Computed values

| compound | system | theory | remark | Hirshfeld spin population on the trimethylsiloxo ligand |
|---|---|---|---|---|
| gaseous InMe2(OSiMe3)⁻ | doublet, anion of: dimethyl(trimethylsiloxo)indium | ωB97X-D3(BJ) | - | 0.07 |
| gaseous BCl2(OSiMe3)⁻ | doublet, anion of: dichloro(trimethylsiloxy)borane | ωB97X-D3(BJ) | the ion is at best metastable | 0.10 |